Calculated properties

Task: estimate the RPA@r2SCAN result for RuRh3 (Pm-3m).
Answer: alloy formation energy referenced to the Fm-3m phases of rhodium and ruthenium 22.35 meV per atom